DFT results

| crystal | space group | theory | mean Bader charge (Ni) [e] | mean Bader charge (Rh) [e] | mean Bader charge (In) [e] | mean Bader charge (B) [e] |
|---|---|---|---|---|---|---|
| Ni2RhInB | P4/mmm | r²SCAN | 0.00 | -0.47 | 0.71 | -0.23 |